First-principles data

VPd3 (Fmmm), -1% biaxial strain in the (001) plane
functional: MEAM (force field)
energy relative to the unstrained cell: 1.117 meV/atom
mean in-plane stress, positive in tension: -1.235 GPa

Y2Ag2MgGa2 (P1), Cm ordering
functional: PET-OMat-S (machine-learned potential)
volume: 21 Å³/atom

Hf2ZrN2 (R3m), at 10 GPa
functional: HSE12
calculated band gap: 0.0 eV

ScSnO (P4/nmm)
functional: HSE
calculated band gap: 0.0 eV

Ba2Ni3O8 (C2/m)
functional: BEEF-vdW
mean electron mass: 2.02 m_e

RbAg2TlSe2 (P-3m1)
functional: HSE
volume: 29 Å³/atom

tetragonal AgGaS2, +0.8% (100) biaxial strain
functional: SG4
hole mass (harmonic mean over directions): 0.410 m_e

Rb2MgIBr3 (Immm), at 1.5 GPa
functional: r²SCAN
calculated smallest direct gap: 4.567 eV

Na2YBiO4 (P2/m)
functional: optB88-vdW
remark: doubtful: it includes the strain energy of another functional's geometry
energy of formation: -2.3 eV/atom

Ag7Cu (C2/m)
functional: WC
density of states within about 0.2 eV of the Fermi level: 0.257 states/eV per atom

La5Ag4Cd (P4/mmm), -1% (001) biaxial strain
functional: MACE-MPA-0 (machine-learned potential)
energy relative to the unstrained cell: 0.758 meV/atom
mean in-plane stress, positive in tension: -0.415 GPa

Ru2BC (P-6m2)
functional: SevenNet-l3i5 (machine-learned potential)
energy of formation: 0.1 eV/atom